Computed values

Q: What does DFT-PBEsol give for the V_Ge⁰ defect (site 4 of 4) in tetragonal Sn3Ge7 (tin germanide) (I-4m2) (cell size N_atoms = 30)?
A: The DOS near E_F (about ±0.4 eV) is 0.226 states/eV per atom.

Q: What does DFT-PBEsol give for monoclinic Ba6PdN (barium palladium nitride) (C2/m)?
A: The DOS near E_F (about ±0.4 eV) is 1.062 states/eV per atom, the G_Hill is 7.78 GPa, the VRH Young's modulus is 19.75 GPa and the Poisson's ratio (Hill) is 0.270.

Task: estimate the MN12-L result for the Hf_Zr defect in tetragonal Al2CuIr2NiZr2 (P-4m2) (dopant: Hf, 25%).
Answer: DOS near E_F (about ±0.4 eV) 0.603 states/eV per atom

Task: estimate the DFT (LDA) result for the Au_Zn defect (site 2 of 5) in tetragonal Ca-Zn-Ga compound Ca2Zn7Ga (P-4m2) (dopant: Au, 14.3%).
Answer: DOS near E_F (about ±0.4 eV) 0.414 states/eV per atom